## OH-terminated amorphous SiO2 (4.1 OH nm⁻²), reaction O-[C8H11O2Si]* + HfCl4 → O-HfCl3* + [C8H11O2Si]Cl at a full inhibitor layer of trimethoxy(phenyl)silane (bound by SiPh(OMe)3 + H* → SiC8H11O2* + CH4O; 2.1 per nm²), less one molecule per cell,, slab cell with a surface area of 1.45 nm²
ωB97M-V//r2SCAN+rVV10 results
remark: not checked against measurements; one patch of a glass that a learned potential made; the reference layer relaxed to a lower form; the slab has a lower form
transition-state energy (relative to the separated reactants): 0.89 eV
activation barrier (from the adsorbed state): 2.34 eV
reaction energy (from the separated reactants to the adsorbed products): 0.01 eV
reaction energy (from the separated reactants to the separated products): 1.24 eV

## In-Ga-Zn oxide (amorphous, 1:2:1 metal atomic ratio), 11 non-hydroxyl O atoms (those within 4 Å of the defect) at interstitial H (charge +1; as a hydroxyl; nearest metals Zn at 2.4 Å, In at 2.6 Å, In at 2.6 Å, Ga at 2.9 Å and Ga at 3.0 Å)
DFT (r2SCAN) results
remark: not checked against measurements; a learned potential made the glass; without the cell's charged background, about 0.2 eV higher per unit of positive charge
mean initial-state O 1s binding-energy shift (relative to the same atoms without the defect): 0.09 eV

## gas-phase OH⁺ formation via e⁻ + W(OH)3 → W(OH)2 + OH⁺ + 2e⁻
PBE0-D3(BJ)//ωB97X-D3(BJ) results
remark: not checked against measurements; a ground state's spin is unsure
thermochemical threshold energy at 0 K: 17.36 eV

## OH-passivated 4H-SiC(0001) (one Si–OH bond per topmost Si), reaction O-H* + MoF6 → O-MoF5* + HF, supercell area 0.98 nm², p_gas = 10 Pa
transition-state theory on HSE06-D3(BJ)//r2SCAN+rVV10 results
remark: r2SCAN+rVV10 missed its lab check on sticking probabilities; a higher saddle may lie on the way; on the hexagonally stacked one of this polytype's two terraces
log10 of the reverse rate constant in s⁻¹ (250 °C): 7.9
log10 of the reaction probability per collision (250 °C): -4.7